Calculated properties

[HSE06] a Ga vacancy near the interface of HfO2 on GaAs(110), 7.1 Å into the GaAs from interface 2, the lower (110) face of GaAs against HfO2, at a site bonded to 4 As (remark: one site in one model; a metastable level; the defect moves or rebonds away from this site; this method missed its lab check): transition level above valence band of GaAs (+3/+2) = 0.33 eV, transition level below conduction band of GaAs (+3/+2) = 0.92 eV, transition level above valence band of amorphous HfO2 (+3/+2) = 3.52 eV, transition level below conduction band of amorphous HfO2 (+3/+2) = 2.03 eV, transition level above valence band of GaAs (+1/0) = 0.83 eV, transition level below conduction band of GaAs (+1/0) = 0.41 eV
[HISS] regular As-As bond with added NH near the interface of Al2O3 on As-terminated GaAs(001), interface 1 (Al2O3 on the upper As-terminated GaAs(001) face), 1.0 Å into the GaAs (remark: one site in one model; one charge is only metastable; a lower structure may be missing; the passivant doesn't stay bonded at the defect; the defect moves or rebonds away from this site; includes a wider rearrangement of the stack; the same calculation in HSE06 missed its lab check): transition level above valence band of GaAs (0/-1) = -0.08 eV